Calculated properties

thermal ALD of Ru on Ru(0001) from Ru(cod)(CO)3, then CH3OH, doses: 10 Pa for 2 s then 100 Pa for 10 s, with 5 s purges, cod: 1,5-cyclooctadiene / a mean-field microkinetic model on RPBE//rev-vdW-DF2 (worse than guessing on published processes) (remark: this model missed its lab check; the model has no sink for the precursor's carbon, so any that stays limits growth; no growth of Ru, with solid C favoured; that may be false, as this functional puts deposition too far uphill) / net Ru GPC at 100 °C 0.00 atoms/nm² / net Ru GPC at 200 °C 0.00 atoms/nm² / net Ru GPC at 300 °C 0.00 atoms/nm² / net Ru GPC at 400 °C 0.00 atoms/nm²